Computed values

With r²SCAN, we obtain for C2Mo2Ta (C2/m, No. 12) a bulk modulus of 300 GPa.
Calculations on Rh2ZnPdBi8 (I4/mmm) with HSE06 yield a bulk modulus of 79 GPa.
Calculations on Co5Ni2 (C2/m, No. 12) with PBEsol yield a bulk modulus of 240 GPa.
Calculations on Cu5Pt6W (Cmmm, No. 65) with EAM (force field) (remark: doubtful: it relaxed to a cell whose proportions differ from the given one's by over 8%) yield a bulk modulus of 200 GPa.
Calculations on BIr6ScY (F-43m, No. 216) with PBEsol yield a bulk modulus of 259 GPa.
With MACE-MPA-0 (machine-learned potential), we obtain for MnNi2 (I41/amd, No. 141) a bulk modulus of 160 GPa.
With PET-OMAD-S (machine-learned potential), we obtain for Os2P12Ru (P-1, No. 2) a bulk modulus of 157 GPa.
Calculations on Ag3Au5Li3 (Cm, No. 8) with PET-OMAD-S (machine-learned potential) yield a bulk modulus of 100 GPa.